Simulation summary

Mo (Im-3m), S migration by the interstitial mechanism, at the highest saddle for diffusion in three dimensions, S next to 6 Mo by r²SCAN → shortest S-Mo distance 2.17 Å, distance of S from the nearest ideal Mo site 1.73 Å, length of S's hop 0.73 Å